Simulation summary

Task: estimate the r2SCAN meta-GGA result for K2Ti3O6 (P21/m, no. 11).
Answer: density 3.64 g/cm^3, energy relative to the most stable decomposition products 58 meV atom⁻¹ and cohesive energy E_c 5.82 eV per atom

Q: What does r2SCAN meta-GGA give for a (100) slab of Ba8Bi2O11 (P21/c, no. 14) (remark: on (100), next to Ba and O)?
A: The kinetic barrier to dissociative adsorption of H2 gas with the r2SCAN meta-GGA is 0.01 eV, the dissociation barrier of adsorbed H2 (r2SCAN) is 0.09 eV, the r2SCAN transition-state energy for H2 dissociation is 0.01 eV and the E_ads(dissociated H2, adjacent fragments, r2SCAN) is -0.16 eV.

Task: estimate the r2SCAN meta-GGA result for Ni3Pd2Au (P-1, no. 2).
Answer: density 12.16 g/cm^3, energy relative to the most stable decomposition products 52 meV atom⁻¹, cohesive energy E_c 4.25 eV per atom and density of states at the Fermi level 0.73 per eV per atom

Task: estimate the r2SCAN meta-GGA result for DyHoErYO6 (Ibca, no. 73).
Answer: shear modulus 69 GPa and E 180 GPa